First-principles data

- Li4NCl (space group R-3m): r²SCAN r2SCAN-calculated ε_inf 3.68